| crystal | space group | method | V/N [A^3/atom] |
|---|---|---|---|
| Hf2 O9 Pb3 Zr1 | P4mm, tetragonal | rev-vdW-DF2 | 14.4 |